## HfTi₂N₃(101̄0) surface (space group #164), 5.4-Å-thick slab
GGA-PBE results
average DOS within approximately ±0.2 eV of the Fermi level: 0.537 states/eV per atom

## InBP2 (space group P3m1), (11-20) surface, 5.4 Å film
r²SCAN results
ionization potential (IP): 5.11 eV

## ordered PbSe₀.₅Te₀.₅(112̄0) surface (space group #166), 4.5-Å-thick slab
DFT-LDA results
ionization potential (IP): 4.93 eV

## ordered Hf₀.₂₅Zr₀.₇₅ (space group #187)
GGA-PBEsol results
heat of formation: 0.00 eV atom⁻¹

## ordered InP₀.₆Sb₀.₄(1 0 0) surface (space group #44), 8.6-Å-thick slab
r²SCAN results
ionization potential (IP): 5.16 eV

## indium(II) telluride (space group #160), isolated sheet, 1-layer slab
PBE+D3(BJ) results
energy of cleavage: 0.31 J/m^2

## ZnCl2 (space group P42/nmc), sheet, 3 layers
vdW-DF-cx results
electron affinity (EA): 3.64 eV

## MnFeSSe (space group Pmm2), sheet, 1 layer
rVV10 results
remark: doubtful
average DOS within approximately ±0.2 eV of the Fermi level: 0.666 states/eV per atom
spin polarization near EF: -28.90 %
maximum atom-resolved spin moment: 2.623 μ_B

## Al₂GeSiO₇(0 1 0) surface (space group #8), 11.8-Å-thick slab
r²SCAN results
remark: doubtful: it includes the strain energy of another functional's geometry
surface energy γ: 1.89 J/m^2

## alpha-moly disilicide(0 0 1) surface, 3.9-Å-thick slab
GGA-PBEsol results
average DOS within approximately ±0.2 eV of the Fermi level: 1.255 states/eV per atom

## wurtzite aluminium arsenide(112̄0) surface, 4.0-Å-thick slab
GGA-PBE results
surface energy γ: 0.55 J/m^2

## NaAg₃F₄ (space group #221)
PET-MAD-S 1.6 (machine-learned potential) results
compression modulus: 67 GPa

## ordered AlP₀.₇₅Sb₀.₂₅ (space group #160)
GGA-PBEsol results
cell parameter a: 3.997 Å
length of lattice vector c: 39.03 Å
mass per unit volume: 2.975 g cm⁻³
mean nearest-neighbour distance: 2.398 Å
average distance from Sb to its 4 nearest neighbors: 2.582 Å

## ordered In₀.₇₅Ga₀.₂₅Te (space group #121)
GGA-PBEsol results
cell parameter a: 8.292 Å
length of lattice vector c: 6.879 Å
mass per unit volume: 6.492 g cm⁻³
mean nearest-neighbour distance: 2.879 Å
average distance from In to its 4 nearest neighbors: 3.229 Å

## CsCl-type muriate of potash(1 1 0) surface, 10.6-Å-thick slab
GGA-PBEsol results
surface energy γ: 0.21 J/m^2
experiment: KCl (Fm-3m): mean surface energy 0.11 J/m² (298 K)

## gallium monophosphide (space group #166), As_P center, +0.75% biaxial strain in the (0001) plane, 1/14 doping
GGA-PBEsol results
energy of substitution: 0.25 eV

## ordered Sn₀.₅Si₀.₅O₂ (space group #7), N_O center (site 3 of 4), doped with 6.25% nitrogen
r²SCAN results
net magnetic moment of the simulation cell (spin only): 1 μ_B

## CuPt-ordered In₀.₅Ga₀.₅As(112̄0) surface, 8.4-Å-thick slab
PBEsol+D3 results
electron affinity (EA): 4.08 eV

## La₂Co₃(1 1 0) surface (space group #64), 6.4-Å-thick slab
GGA-PBEsol results
work function Φ: 3.10 eV

## CrAlO₂Cl₂ (space group #25), isolated sheet, 1-layer slab
GGA-PBE results
maximum atom-resolved spin moment: 3.058 μ_B

## calcite-type GaBO3 (space group R-3c), Be substituting for B, 1 in 8
MACE-MPA-0 (machine-learned potential) results
energy of substitution: 1.63 eV

## Ca3GaAl2Sb (space group Imm2)
GGA-PBE results
compression modulus: 41 GPa

## AlB₅N₆ (space group #157), neutral Va_N center (site 3 of 3), 36-atom supercell
PBE+D3(BJ) results
remark: doubtful: the moment doesn't fit the electron count, so bands are partly filled on this k-mesh
net magnetic moment of the simulation cell (spin only): 0.804 μ_B
maximum atom-resolved spin moment: 0.102 μ_B

## In₂GaB₃N₆ (space group #174)
rev-vdW-DF2 results
heat of formation: -0.32 eV atom⁻¹

## ordered Ga₀.₈Al₀.₂P (space group #82)
r²SCAN results
orientationally averaged effective hole mass (harmonic average): 0.250 m0

## titanium monoaluminide (space group #12)
DFT-LDA results
average DOS within approximately ±0.2 eV of the Fermi level: 0.654 states/eV per atom
⟨vF⟩: 3.328 10⁵ m/s

## BiCrS₂Br₂ (space group #25), isolated sheet, 2L
rev-vdW-DF2 results
average DOS within approximately ±0.2 eV of the Fermi level: 0.240 states/eV per atom
spin polarization near EF: 99.98 %
maximum atom-resolved spin moment: 2.982 μ_B

## FeB4 (space group Pnnm)
DFT-LDA results
average DOS within approximately ±0.2 eV of the Fermi level: 0.338 states/eV per atom

## hexagonal-diamond Ge (space group P63/mmc), (0001) surface, 13.4 Å film, hydrogen-capped
GGA-PBE results
surface energy γ relative to the bulk crystal and gas-phase H₂: 0.294 J/m^2

## FeB-type titanium monosilicide(1 0 0) surface, 9.6-Å-thick slab
GGA-PBEsol results
average DOS within approximately ±0.2 eV of the Fermi level: 0.526 states/eV per atom

## Mg3H2Cl4 (space group I4/mmm), neutral Mg vacancy (6-fold site), 36-atom cell, from the pure elements
WC results
remark: doubtful: it includes the strain energy of another functional's geometry
formation enthalpy: 5.39 eV

## BaPbTi₂O₆ (space group #160)
PBEsol0 results
remark: doubtful: it includes the strain energy of another functional's geometry
ΔE_mix vs. R3m BaTiO₃ and R3m PbTiO₃: 2.956 meV atom⁻¹